| Crystal | Case | Method | Remark | Ionization potential (IP) [eV] |
|---|---|---|---|---|
| ordered Sb2Se1.5Te1.5 | two-dimensional structure, biaxially strained in plane by +1.5% | LAK | doubtful | 5.0 |
| InGaS2 | sheet, on the lattice of InGaSe2 | DFT (PBE) | doubtful | 6.1 |
| NbWReS6 | two-dimensional structure, biaxially strained in plane by +1.2% | DFT (PBE) | - | 5.7 |
| GeSSe | two-dimensional structure | rev-vdW-DF2 | doubtful | 6.3 |
| ordered Sn0.5Ge0.5SSe | two-dimensional structure, uniaxial strain of +1% parallel to the shortest primitive vector | MS2 | - | 6.2 |
| ordered GeS0.5Se0.5 | two-dimensional structure, uniaxial ΔL/L_0 = +1% along the in-plane direction orthogonal to a shortest lattice vector | DFT (PBEsol) | - | 4.4 |
| BiScTe3 | sheet | DFT-LDA | doubtful | 4.8 |
| Ga6TeSe2S3 | two-dimensional structure, uniaxial strain of +0.8% parallel to the shortest primitive vector | optB88-vdW | doubtful | 6.0 |
| ordered W0.5Mo0.5O3 | two-dimensional structure | DFT (PBE) | doubtful | 8.2 |
| AlI3 | two-dimensional structure, biaxially strained in plane by +2% | DFT (PBEsol) | - | 6.4 |
| WSSe | two-dimensional structure, biaxially strained in plane by -1.5% | PBE0@PBE | doubtful | 5.6 |
| ZrPtS4 | sheet, +1.6% uniaxial strain along a shortest lattice vector | revPBE | - | 6.0 |